Calculated properties

Within r2SCAN meta-GGA, Cd4Zn3S5Te2 (R3m) (-0.5% biaxial strain in the (0001) plane) is found to have a strain energy per atom of 0.374 meV per atom and a mean in-plane stress σ∥ (positive = tensile) of -0.475 GPa.

AuBiS2 (R-3m) (+1.5% biaxial strain in the (0001) plane, other dimensions held) was studied in N12, where its strain energy per atom equals 2.799 meV per atom and its mean in-plane stress σ∥ (positive = tensile) equals 1.224 GPa.

aluminum monoxycarbide (P-4m2) (+4.5% biaxial strain in the (001) plane) was studied in r2SCAN meta-GGA, where its strain energy per atom equals 32.23 meV per atom and its mean in-plane stress σ∥ (positive = tensile) equals 10.41 GPa.

Within r2SCAN meta-GGA, NaBi2TaO6 (R3) (-3% biaxial strain in the (10-10) plane) is found to have a strain energy per atom of 6.229 meV per atom and a mean in-plane stress σ∥ (positive = tensile) of -2.464 GPa.

CuCNS (P6_3mc) (+1% biaxial strain in the (10-10) plane, other dimensions held) was studied in DFT (PBEsol), where its strain energy per atom equals 1.905 meV per atom and its mean in-plane stress σ∥ (positive = tensile) equals 1.797 GPa.

Mg3Zn4O7 (R3m) (+3% biaxial strain in the (0001) plane, other dimensions held) was studied in MACE-MPA-0 (machine-learned potential), where its strain energy per atom equals 18.63 meV per atom and its mean in-plane stress σ∥ (positive = tensile) equals 7.446 GPa.

Within PET-MAD-S 1.6 (machine-learned potential), Mg3ZnO4 (Cmmm) (+2% biaxial strain in the (001) plane) is found to have a strain energy per atom of 8.302 meV per atom and a mean in-plane stress σ∥ (positive = tensile) of 6.897 GPa.

Within r2SCAN meta-GGA, MgZnSSe (R3m) (+3% biaxial strain in the (10-10) plane) is found to have a strain energy per atom of 12.80 meV per atom and a mean in-plane stress σ∥ (positive = tensile) of 2.951 GPa.

Within PET-OMAD-S (machine-learned potential), tetragonal PbTiO3 (P4mm) (+1.5% shear strain between [001] and [100]) is found to have a strain energy per atom of 0.487 meV per atom and a σ_shear of 0.819 GPa.

CsYIn2I4Br2 (P1) (+2% uniaxial strain along [001]) was studied in r2SCAN meta-GGA (remark: doubtful: the differences between the cells may be largely numerical noise or rounding), where its strain energy per atom equals 0.166 meV per atom.

Within DFT (PBEsol), MgHfN2 (I41/amd) (+1.2% uniaxial strain along [100]) is found to have a strain energy per atom of 1.740 meV per atom and a uniaxial normal stress (compression negative) of 4.316 GPa.

Sn3Si2Ge (Imm2) (-0.5% biaxial strain in the (001) plane) was studied in DFT (PBEsol), where its strain energy per atom equals 0.437 meV per atom and its mean in-plane stress σ∥ (positive = tensile) equals -0.510 GPa.

HfSb2 (P4/nmm) (+4.5% shear strain between [110] and [001]) was studied in PET-OMAD-S (machine-learned potential), where its strain energy per atom equals 6.604 meV per atom and its σ_shear equals 1.964 GPa.

MgCdZn2O4 (Cmmm) (+0.75% shear strain between [010] and [001]) was studied in SevenNet-0 (machine-learned potential), where its strain energy per atom equals 0.062 meV per atom and its σ_shear equals 0.255 GPa.

Within SevenNet-0 (machine-learned potential), LaCr2Si2C (P4/mmm) (+1% uniaxial strain along [001]) is found to have a strain energy per atom of 0.602 meV per atom and a uniaxial normal stress (compression negative) of 1.321 GPa.

B6Sb5P (P31m) (+1.5% shear strain between [11-20] and [0001]) was studied in PET-OMAD-S (machine-learned potential), where its strain energy per atom equals 0.705 meV per atom and its σ_shear equals 0.977 GPa.

ordered Ge0.75Si0.25 (P3m1) (-2% biaxial strain in the (0001) plane) was studied in AM05, where its strain energy per atom equals 10.49 meV per atom and its mean in-plane stress σ∥ (positive = tensile) equals -3.932 GPa.

Within r2SCAN meta-GGA, LaCu2Ga3 (P6/mmm) (-1.6% biaxial strain in the (10-10) plane) (remark: doubtful) is found to have a strain energy per atom of 5.046 meV per atom.

SiGe (Amm2) (+4.5% shear strain between [100] and [001]) was studied in PET-MAD-S 1.6 (machine-learned potential), where its strain energy per atom equals 8.610 meV per atom and its σ_shear equals 2.779 GPa.

Hg4Zn2S3Se3 (P3m1) (-2.25% biaxial strain in the (0001) plane, other dimensions held) was studied in DFT-LDA, where its strain energy per atom equals 11.31 meV per atom and its mean in-plane stress σ∥ (positive = tensile) equals -3.453 GPa.

4H-silicon carbide (-0.5% biaxial strain in the (10-10) plane) was studied in GFN1-xTB (tight binding), where its strain energy per atom equals 0.812 meV per atom and its mean in-plane stress σ∥ (positive = tensile) equals -2.305 GPa.

Within PET-OMAD-S (machine-learned potential), Ge3Si5 (R3m) (+1.6% uniaxial strain along [0001]) is found to have a strain energy per atom of 2.254 meV per atom and a uniaxial normal stress (compression negative) of 2.178 GPa.

cinnabar-type mercuric oxide (+2.4% uniaxial strain along [0001]) was studied in HSE06+D3, where its strain energy per atom equals 1.477 meV per atom and its uniaxial normal stress (compression negative) equals 1.302 GPa.

Within DFT (PBEsol), Rb2MgGeTe4 (I-42m) (+1.6% biaxial strain in the (100) plane) is found to have a strain energy per atom of 2.196 meV per atom and a mean in-plane stress σ∥ (positive = tensile) of 0.632 GPa.

Within PET-MAD-S 1.6+D3(BJ) (machine-learned potential), hexagonal tungsten disilicide (+2% biaxial strain in the (10-10) plane) is found to have a strain energy per atom of 15.67 meV per atom and a mean in-plane stress σ∥ (positive = tensile) of 9.320 GPa.

RbSnInBr4Cl2 (C2) (-2.4% biaxial strain in the (001) plane, other dimensions held) was studied in DFT-LDA, where its strain energy per atom equals 6.213 meV per atom and its mean in-plane stress σ∥ (positive = tensile) equals -1.278 GPa.

Within PET-OMat-S (machine-learned potential), Hg2GeSiAs4 (I-4) (+2% uniaxial strain along [001], other dimensions held) is found to have a strain energy per atom of 2.331 meV per atom and a uniaxial normal stress (compression negative) of 1.433 GPa.

ZrSe3 (P21/m) (+3% biaxial strain in the (001) plane) was studied in GFN1-xTB (tight binding), where its strain energy per atom equals 13.34 meV per atom and its mean in-plane stress σ∥ (positive = tensile) equals 3.084 GPa.

LaBN2 (R-3m) (-2.25% biaxial strain in the (10-10) plane) was studied in PET-MAD-S 1.6 (machine-learned potential), where its strain energy per atom equals 10.19 meV per atom and its mean in-plane stress σ∥ (positive = tensile) equals -4.455 GPa.

Within DFT (PBEsol), CaSnTe2 (P4/mmm) (-4.5% biaxial strain in the (001) plane) is found to have a strain energy per atom of 57.67 meV per atom and a mean in-plane stress σ∥ (positive = tensile) of -7.327 GPa.

Ge5Si (I-4m2) (+0.8% biaxial strain in the (001) plane) was studied in PET-MAD-S 1.6 (machine-learned potential), where its strain energy per atom equals 0.975 meV per atom and its mean in-plane stress σ∥ (positive = tensile) equals 0.862 GPa.

Within PET-OMAD-S (machine-learned potential), W5Mo4 (I4/mmm) (-3% biaxial strain in the (100) plane, other dimensions held) is found to have a strain energy per atom of 59.91 meV per atom and a mean in-plane stress σ∥ (positive = tensile) of -22.11 GPa.